With rev-vdW-DF2, we obtain for tetragonal WSi$_2$(112) slab with Si termination and a (CH$_3$)$_3$CN adsorbate layer (surface cell area 1.66 nm²) (remark: the surface itself rearranges; a forced packing, past saturation) a work function for an areal density of 4.8 adsorbates per nm² of 3.62 eV and a q$_{Bader}$ per adsorbate (average, 4.8 nm⁻²) of -1.37 e. Calculations on an adlayer of acac on Mo(321) (1.67 nm² cell, acac: acetylacetonate) with rev-vdW-DF2 yield a work function for an areal density of 0.6 adsorbates per nm² of 4.28 eV, a q$_{Bader}$ per adsorbate (average, 0.6 nm⁻²) of -1.70 e, a work function for an areal density of 1.2 adsorbates per nm² of 4.11 eV, a q$_{Bader}$ per adsorbate (average, 1.2 nm⁻²) of -1.72 e, a work function for an areal density of 1.8 adsorbates per nm² of 3.55 eV and a q$_{Bader}$ per adsorbate (average, 1.8 nm⁻²) of -1.47 e. Calculations on an adlayer of atomic N on N-terminated ε-TaN(10-11) (surface cell area 1.12 nm²) with rev-vdW-DF2 (remark: lies above a mixture of thinner and denser layers in rev-vdW-DF2) yield a work function for an areal density of 5.4 adsorbates per nm² of 5.48 eV and a q$_{Bader}$ per adsorbate (average, 5.4 nm⁻²) of -1.28 e. With rev-vdW-DF2, we obtain for a Me-amd adlayer on Cu(111) (0.9 nm² cell, Me-amd: N,N'-dimethylacetamidinate) a work function for an areal density of 4.4 adsorbates per nm² of 2.53 eV and a q$_{Bader}$ per adsorbate (average, 4.4 nm⁻²) of -0.53 e.